DFT results

- Mg3 S4 Te1 Zn2 [P1]: AM05 electron effective mass m* 0.20 m_0
- ruthenium(VIII) oxide [I-42m], at 3 GPa: HSE06+D3 minimum optical phonon frequency ω_min at the Γ point (imaginary modes negative) 122.4 cm^-1
- TiAg2In intermetallic [P2/m]: vdW-DF E_form 0.08 eV atom⁻¹
- AlPb3 intermetallic [Pm-3m]: r2SCAN+rVV10 mean atomic volume 28.2 Å3/atom
- barium lead telluride BaPb3Te4 [Cmmm]: DFT (PBEsol) bulk modulus 41 GPa
- calcium gallium antimonide Ca3Ga2Sb4 [C2/c]: DFT-LDA mean atomic volume 27.9 Å3/atom
- tetragonal yttrium dicarbide, +2% biaxial strain in the (001) plane, other dimensions held: rev-vdW-DF2 density of states within about 0.2 eV of the Fermi energy 0.263 states/eV per atom, average Fermi velocity 9.184 10⁵ m/s, strain energy 8.631 meV atom⁻¹, mean in-plane stress σ∥ (positive = tensile) 4.773 GPa
- ordered Ba0.5Sr0.5Cl2 [R-3m]: r2SCAN meta-GGA a-axis length 5.077 Å, unit cell dimension c 24.77 Å, ρ_calc 3.304 g cm⁻³, mean nearest-neighbour distance 3.052 Å, avg. distance from Cl to its 4 NNs 3.106 Å
- Ta3HfW2 intermetallic [P4/mmm]: HSE12 minimum optical phonon frequency ω_min at the Γ point (imaginary modes negative) 40.27 cm^-1
- calcium zinc germanide CaZnGe [P4/nmm], on the lattice of CaZnSn: HSE06 hybrid DFT density of states within about 0.2 eV of the Fermi energy 0.144 states/eV per atom
- Ta4Nb3 intermetallic [R-3m]: HSE06 hybrid DFT calculated band gap Eg 0.00 eV
- MoCu intermetallic [Pmmn]: PBEsol+DMFT largest long-lived d-shell local moment in the paramagnetic state 0.062 μB, largest instantaneous d-shell magnetic moment 1.753 μB, mass enhancement factor 1.104
- rubidium dichloroiodate [P63/mmc]: r2SCAN meta-GGA ε(0) 5.2
- iron ruthenium rhodium germanide FeRuRhGe [F-43m]: r2SCAN meta-GGA calculated band gap Eg 0.00 eV
- Cl1 Cs5 F4 [C2/m], +3.38% shear strain between [100] and [010]: DFT-LDA strain energy 2.337 meV atom⁻¹, shear stress 0.847 GPa
- zirconium copper germanide ZrCu2Ge2 [I4/mmm]: DFT (PBEsol) minimum optical phonon frequency ω_min at the Γ point (imaginary modes negative) 84.68 cm^-1
- Hf2Si3C5 [I-4m2]: MACE-MPA-0 (machine-learned potential) (remark: without LO-TO splitting) top zone-centre optical mode 695 cm^-1
- Mo1 S2 Se2 Sn1 [Pm]: r2SCAN+rVV10 density of states within about 0.2 eV of the Fermi energy 0.292 states/eV per atom
- Pb3HgS3Te [Pmm2]: r2SCAN meta-GGA mean atomic volume 28.5 Å3/atom
- Ag3In2 intermetallic [P-3m1]: MACE-MPA-0 (machine-learned potential) E_form -0.02 eV atom⁻¹
- ordered Ga0.75Al0.25As [Cm]: DFT (PBEsol) mean atomic volume 23.1 Å3/atom
- HfTiCu [P4/mmm]: HSE12+SOC (remark: doubtful: the average over energy may be far from the value at the Fermi level itself, and can even change the other way) density of states within about 0.2 eV of the Fermi energy 0.304 states/eV per atom
- rubidium lithium cadmium selenide RbLiCdSe2 [I-4m2]: DFT (PBEsol) E_form -1.02 eV atom⁻¹
- As1 B1 Si2 [I-42d], +0.5% biaxial strain in the (100) plane: DFT-LDA minimum optical phonon frequency ω_min at the Γ point (imaginary modes negative) 149.4 cm^-1